According to r²SCAN+rVV10, rhombohedral Pb2TeSe in R-3m has an occupied Te 5p band centre relative to the VBM of -2.07 eV, an electron occupation of the 4p subshell per selenium atom of 4.6 and an occupied Se 4p band centre relative to the VBM of -2.41 eV.
At the r²SCAN+rVV10 shifted to the HSE06 gap level, monoclinic potassium neptunium telluride K2NpTe3 in C2/m shows a n(589 nm, E ⊥ ab) of 2.57, a refractive index at 589 nm for light polarized along b of 3.39 and a refractive index n along [100] at λ = 589 nm of 3.46.